Simulation summary

formula & space group & system & theory & remark & result \\
\hline
intermetallic CuAl$_{2}$ & I4/mcm, no. 140 & Al self-interstitial & RPBE + transition-state theory with r²SCAN vibrations & the same calculation in r2SCAN missed its lab check on diffusion in compounds; its lowest form is Al on Cu's site plus Cu interstitial & base-10 logarithm of the point-defect diffusivity (cm²/s) at 300 °C for migration within the basal plane -8.4 \\
free-standing 1T-PtS$_{2}$ monolayer with S at the Pt site & - & - & r²SCAN+rVV10 & - & stable charge state at midgap Fermi level 0.00 e \\
amorphous In-Ga-Zn-O (In:Ga:Zn = 1:3:2) & - & In atom (bonded to 5 O at 2.08 to 2.16 Å), defect-free, quenched sample 7 & r2SCAN & such values missed their lab check, which had only other elements; a learned potential made the glass & ¹¹⁵In NQCC (C_Q) 259 MHz; EFG tensor asymmetry 0.49 \\
SiHCl$_{2}$(a) → SiHCl(a) + Cl(a) on the Mo(110) facet & - & - & optB88-vdW//rev-vdW-DF2 & the same calculation in rev-vdW-DF2 missed its lab check; the saddle is mainly another motion than the bond's breaking & transition-state energy relative to the adsorbed reactant 0.01 eV \\
first transition state in the aqueous cleavage of the Si-H bond of Si(OSiH3)2(SiH3)-H (a cluster model of silicon's native oxide) by water & - & 3 further explicit waters, in pure water, associative path; at this point: Si-O forms and 2 H transfers & ωB97M-V/SMD//B3LYP-D4 & - & WBI of the Si–H bond to the leaving group 0.84; intrinsic atomic orbital (IAO) charge on the Si center 1.23 e; IAO charge on the leaving H -0.22 e; Wiberg bond index of the forming Si–O bond 0.49 \\
W & Im$\bar{3}$m, no. 229 & C interstitial, under 1 bar each of CH4 and H2, if no compound forms & r2SCAN & this method missed its lab check on heats of solution & log₁₀ c$_{eq}$ (dissolved C atoms per host atom, T = 100 °C) -34.7; log₁₀ c$_{eq}$ (dissolved C atoms per host atom, T = 400 °C) -16.8; log₁₀ c$_{eq}$ (dissolved C atoms per host atom, T = 800 °C) -8.2 \\
Si(100)-(2×1), with one F on each dimer atom & - & etch step (*Ge)2(*SiF)SiF + HF(g) → (*Ge)2SiF2 + *SiHF (HF breaking the Si-Si dimer bond; Ge in place of two of the site's Si neighbours), 1.18 nm² cell & transition-state theory on r²SCAN+rVV10 & this method missed its lab check on barriers & log10 of the pseudo-first-order rate constant in s⁻¹ per free site, from the gas at 1 Torr and 25 °C -15.9; log10 of the pseudo-first-order rate constant in s⁻¹ per free site, from the gas at 1 Torr and 250 °C -7.7; log10 of the pseudo-first-order rate constant in s⁻¹ per free site, from the gas at 1 Torr and 600 °C -3.2; log10 of the rate constant (s⁻¹) from the adsorbed state at 25 °C -11.5; log10 of the rate constant (s⁻¹) from the adsorbed state at 250 °C -1.2; log10 of the rate constant (s⁻¹) from the adsorbed state at 600 °C 4.3 \\
amorphous In-Ga mixed oxide with a molar In-to-Ga ratio of 1:5 & - & Ga atom (neighbours O at 1.83, 1.84 and 1.85 Å; H at 1.63 Å; nearest metal Ga at 2.75 Å; 1.63 Å from the defect) at an O vacancy holding one H (charge +1; as H on metal; the missing O was bonded to 3 Ga; nearest metals Ga at 1.8 Å, Ga at 1.8 Å, Ga at 2.2 Å, Ga at 3.5 Å and Ga at 3.9 Å) & HSE06 ΔSCF on r²SCAN geometries & not checked against measurements; a learned potential made the glass; without the cell's charged background, about 0.2 eV higher per unit of positive charge & Ga 2p binding energy relative to the average for gallium in the defect-free film 0.32 eV \\
amorphous In-Ga-Zn-O (In:Ga:Zn = 1:1:4) & - & Zn atom (bonded to 5 O; to 4 O without the defect; 2.30 Å from the defect) at interstitial H (charge +1; as a hydroxyl; nearest metals Zn at 2.3 Å, Zn at 2.5 Å, Zn at 2.5 Å, In at 2.6 Å and Ga at 2.7 Å) & r2SCAN & not checked against measurements; a learned potential made the glass; without the cell's charged background, about 0.2 eV higher per unit of positive charge; with the core hole its sign may differ & initial-state Zn 1s core-level shift (CLS) from the mean Zn binding energy in the defect-free film -0.04 eV; Zn 1s BE shift (initial state only, same atom, defective minus pristine) -0.02 eV \\
pristine (001) facet of C54-type TiSi$_{2}$ & - & surface Si atom (bonded to H, Si and 4 Ti; level with the adsorbate-free surface's top heavy atom) beside reacted AsH3 (split into AsH2 (on Si and Ti) and H (on Si and Ti)), coverage 0.64 per nm² & r²SCAN on r²SCAN+rVV10 geometries & the thin slab distorts; the surface is metastable, as it has a lower form; other products may be lower & Q$_{Bader}$ of Si (ground state) 0.00 e; QTAIM charge of Si in the presence of the core hole, including the hole's charge -0.65 e \\
tetragonal (P42/nmc) ZrO2 & - & clamped to the polar phase's (001) plane at -1% biaxial strain, in its own lowest orientation & r²SCAN+rVV10 & - & ρ 6.140 g/cc; effective frequency of the polar phonons 223 cm^-1 \\
F/TiN(111) (1 ML, adsorbed at the next-layer N sites) & - & bis(cyclopentadienyl)ruthenium adsorbed, 0.93 nm² cell & r²SCAN+rVV10 & - & change in the surface-normal dipole moment per cell on adsorption, positive if its positive end is on the vacuum side 0.02 e Å; adsorption-induced change in work function, ΔW -0.05 eV; shift in the adsorption energy due to zero-point vibrations 0.02 eV; entropy change on adsorption (harmonic approximation, 250 °C, 1 bar) -153 J/(mol K) \\
amorphous WO$_{3}$ slab with a surface OH density of 4.1 per nm², modeling the native oxide on tungsten & - & MoO2Cl2 adsorbed on a full inhibitor layer of acetic acid (bound by AcOH + OH* → C2H3O2* + H2O; 3.4 per nm²), 1.46 nm² cell, gas at 10 Pa & transition-state theory on r²SCAN+rVV10 & not checked against measurements; one patch of a glass that a learned potential made; with estimated vibrations & log10 θ$_{eq}$ of the intact molecule at 400 °C, neglecting reactions -7.4 \\
CHC/Ru(10$\bar{1}$5) & - & 1.35 nm² cell & r²SCAN+rVV10//rev-vdW-DF2 & - & adsorbate formation energy averaged over the layer, 0.7 nm⁻², with chemical potentials set by CH$_{4}$(g) and H$_{2}$(g) 1.45 eV; adsorbate formation energy averaged over the layer, 3.0 nm⁻², with chemical potentials set by CH$_{4}$(g) and H$_{2}$(g) 1.68 eV; adsorbate formation energy averaged over the layer, 4.4 nm⁻², with chemical potentials set by CH$_{4}$(g) and H$_{2}$(g) 1.82 eV; adsorbate formation energy averaged over the layer, 5.9 nm⁻², with chemical potentials set by CH$_{4}$(g) and H$_{2}$(g) 1.95 eV; adsorbate formation energy averaged over the layer, 7.4 nm⁻², with chemical potentials set by CH$_{4}$(g) and H$_{2}$(g) 2.09 eV; adsorbate formation energy averaged over the layer, 8.1 nm⁻², with chemical potentials set by CH$_{4}$(g) and H$_{2}$(g) 2.26 eV \\
lone Ni adatom on free-standing Cairo-pentagonal monolayer PdSe$_{2}$ & - & - & HSE06 & depends on the cell's size; not checked against measurements & binding energy of the free neutral atom to the sheet (positive if bound) 2.67 eV \\
ionizing collision of an electron with a free TaF$_{2}$(OH) molecule producing TaF(OH) + F⁺ + 2e & - & - & CCSD(T)//ωB97X-D3(BJ) & not checked against measurements; a ground state's spin is unsure & thermodynamic energy threshold E$_{thr}$ at 0 K 23.98 eV \\
one added water molecule (whole or as two hydroxyls) in amorphous In-Zn oxide (In:Zn = 2:1) & - & at a site beside a void where it rests at charge 0 as two hydroxyls, with O bonded to Zn at 1.99 Å, In at 2.29 Å, In at 2.33 Å, and O bonded to Zn at 1.94 Å, Zn at 2.06 Å, In at 2.37 Å, Fermi level at the conduction band minimum, against water vapour & r2SCAN & a learned potential made the glass; not checked against measurements, and a related check on crystals missed; without dispersion; one site in one model; includes a lasting rearrangement of the glass & energy required to form the defect in charge state 0 -1.25 eV \\
adsorbed layer of OH on Al-terminated Al$_{3}$Ti(110) & - & 1.4 nm² cell & rev-vdW-DF2 & not checked against measurements; the surface itself rearranges; lies above a mixture of thinner and denser layers in rev-vdW-DF2 & adsorbate formation energy averaged over the layer, 6.4 nm⁻², with chemical potentials set by H$_{2}$O(g) and H$_{2}$(g) -1.36 eV; adsorbate formation energy averaged over the layer, 8.6 nm⁻², with chemical potentials set by H$_{2}$O(g) and H$_{2}$(g) -1.38 eV \\
α-GeTe & R3m, no. 160 & Cu interstitial & HSE06 + a hydrogenic model with r²SCAN's band mass & a lower state may be missing; spin-orbit coupling matters here, and is left out; less sure for a partly filled d or f shell; this method missed its lab check & (0/+) thermodynamic transition level above the valence band edge 0.73 eV; (0/+) thermodynamic transition level below the conduction band edge 0.00 eV \\
α-Al$_{2}$O$_{3}$ & R$\bar{3}$c, no. 167 & P atom occupying an O lattice site, charge +5, P relaxed off the site, like an interstitial beside a vacancy, no free-carrier scattering, 1e20 defects/cm³ & r²SCAN + T-matrix and Boltzmann transport & this method missed its lab check on dopants that give free carriers & average phonon-defect relaxation rate 1/τ at 2 THz, mass mismatch only 0.022 ns⁻¹; average phonon-defect relaxation rate 1/τ at 3 THz, mass mismatch only 0.12 ns⁻¹; average phonon-defect relaxation rate 1/τ at 4 THz, mass mismatch only 0.41 ns⁻¹; average phonon-defect relaxation rate 1/τ at 6 THz, mass mismatch only 3.1 ns⁻¹; average phonon-defect relaxation rate 1/τ at 8 THz, mass mismatch only 11 ns⁻¹; average phonon-defect relaxation rate 1/τ at 12 THz, mass mismatch only 26 ns⁻¹ \\
Sr-doped wurtzite ZnO with Sr on 4.17% of cation sites & - & stress-free, one quasi-random Zn46Sr2O48 cell & r2SCAN & not checked against measurements & lattice constant a 3.264 Å; c-axis lattice constant 5.239 Å \\
zinc-blende SiGe & F-43m & interstitial Cu, an ordered alloy, in its lowest form at each charge & HSE06 & not checked against measurements & ΔE$_{f}$ (q = 0) at a hydrostatic volume change ΔV/V$_{0}$ = -1.5% 60 meV; ΔE$_{f}$ (q = 0) at a hydrostatic volume change ΔV/V$_{0}$ = +1.5% -58 meV; ΔE$_{form}$ (-2% biaxial strain, (001) plane, q = 0) 70 meV; ΔE$_{form}$ (+2% biaxial strain, (001) plane, q = 0) -138 meV; strain-induced shift in formation energy for charge state q = 0, uniaxial stress along [110], ε = -1% 19 meV; strain-induced shift in formation energy for charge state q = 0, uniaxial stress along [110], ε = +1% -31 meV \\
isolated system of one neutral fluorine atom and one neutral vanadium atom & - & lowest electronic state found, relative to the separate atoms & scalar-relativistic CCSD(T) & not checked against measurements & interatomic potential at 0.125 Å 10251.0 eV; interatomic potential at 0.15 Å 7469.6 eV; interatomic potential at 0.25 Å 2661.0 eV; interatomic potential at 0.3 Å 1767.0 eV; interatomic potential at 0.35 Å 1240.4 eV; interatomic potential at 0.4 Å 898.1 eV \\
CH$_{3}$NCH$_{2}$O on Cu(111) & - & - & rev-vdW-DF2 & - & minimum adsorbate–surface N–Cu distance 1.99 Å; minimum adsorbate–surface O–Cu distance 1.96 Å; maximum C-H bond length within the adsorbate 1.11 Å; intra-adsorbate C–N bond length 1.47 Å; intra-adsorbate C–O bond length 1.40 Å \\
single Cu atom on suspended pristine single-layer h-BN, 2% biaxial tension applied & - & - & HSE06+rVV10 on r²SCAN+rVV10 geometries & the same calculation in r2SCAN+rVV10 missed its lab check & −ΔE$_{ads}$ at the most stable site, relative to the free atom 0.28 eV; saddle-point energy for permeation relative to the free atom 6.34 eV \\
diamond-cubic Ge & - & H interstitial, in the lowest form on its migration path & PBEsol & the same calculation in r2SCAN missed its lab check & relaxation volume at charge +1, Fermi level at the top of the valence band 13.0 Å^3; relaxation volume at charge +1, Fermi level at the bottom of the conduction band 20.1 Å^3 \\
cubic Y$_{2}$O$_{3}$ & Ia$\bar{3}$, no. 206 & C atom occupying an O lattice site & G0W0 from r²SCAN + r²SCAN relaxation energies & an unsure finite-size correction; a charge may not be stable; the host's gap may be too narrow; not converged with the cell's size; not checked against measurements & (3+/4+) thermodynamic transition level above the valence band edge 2.80 eV \\
reaction Ir(SiH$_{3}$)(CO)$_{2}$(g) + e⁻ → Ir(SiH$_{3}$)(CO)⁻(g) + CO(g) & - & - & PBE0-D3(BJ)//ωB97X-D3(BJ) & not checked against measurements; includes a large, rough spin-orbit shift & thermodynamic energy threshold E$_{thr}$ at 0 K 0.13 eV \\
Ru(0001)/ZrAl(001) junction between hcp Ru and CrB-type ZrAl & - & listed from the bottom up, matched at 8:3 surface cells, strained by up to 2.8%, each crystal's close-packed rows turned from the last one's by 9° & PBEsol + Landauer transport & the same calculation in r2SCAN missed its lab check on sharp joins of pure metals; an idealized interface & RA product 2.54 fΩ m²; 1 − T̄ for electrons incident from the lower Ru (T̄ = mean transmission probability) 85.3 %; average electron reflection probability on incidence from the upper ZrAl 37.5 %; conductance per area from the Landauer formula 0.2417 ×10¹⁵ S/m² \\
bare Au(111) surface & - & ordered monolayer of the thiol C12H10S (R-SH → RS* + ½ H2, R = biphenyl-4-yl), 3.43 molecules per nm², 1 per cell & BEEF-vdW on rev-vdW-DF2 geometries & this kind of calculation missed its lab check; without the metal adatoms that real thiolates bind; such changes were mostly too negative; without the herringbone reconstruction & change in work function after coating (Δφ) -0.99 eV \\
SiH3(NMe2) adsorbed on bare monoclinic HfO2(-111) & - & coverage 0.76 per nm², intact & r²SCAN+rVV10 & - & net charge of the adsorbed species by Bader partitioning 0.29 e; ΔE$_{vac}$ on adsorption -0.05 eV \\
YAl$_{3}$N$_{4}$ (yttrium aluminum nitride) & Cm, no. 8 & Sn atom occupying an Y lattice site, an ordered alloy & DD-RSH-CAM & a lower state may be missing; a further charge may be stable; this method missed its lab check & most positive thermodynamically stable charge state 1 e; lowest stable net charge 0.00 e \\